a short-circuited CoSi₂(001)/Hf₀.₅Zr₀.₅O₂(001)/CoSi₂(001) capacitor with a ferroelectric Pca2_1 film and Si-terminated electrodes (16 cation planes thick, ordered alloy, fluorite-type CoSi2 strained to fit the film, abrupt single-domain model, polarization counted from cubic fluorite, planes counted from the interface that the polarization points away from) was studied in r2SCAN+rVV10 (remark: not checked against measurements; the electrode is strained by up to 5.1%), where its mean net Bader charge on the cations of cation layer 1 equals 2.58 e, its mean net Bader charge on the cations of cation layer 2 equals 2.67 e, its mean net Bader charge on the cations of cation layer 3 equals 2.67 e, its mean net Bader charge on the cations of cation layer 4 equals 2.67 e, its mean net Bader charge on the cations of cation layer 5 equals 2.67 e and its mean net Bader charge on the cations of cation layer 6 equals 2.67 e.